DFT results

PBEsol gives Si: silicon with 3 N added, in charge state −1, structure c4b03f an energy from the start of -0.45 eV.